First-principles data

ZnV4C2S (P-6m2, hexagonal) by DFT (PBEsol) -> electronic density of states near the Fermi level (within about 0.2 eV) 0.679 states/eV per atom, shear modulus (VRH average) 124.8 GPa, isotropic Young's modulus in the Voigt–Reuss–Hill (VRH) scheme 306.6 GPa, single-crystal elastic constant C11 366.1 GPa, single-crystal elastic constant C12 85.07 GPa, single-crystal elastic constant C13 126.2 GPa
AlZnRh2 (Fm-3m, cubic), +1% axial strain in the [001] direction by SOGGA11 -> lowest zone-centre optic mode frequency (negative when imaginary) 172.8 cm-1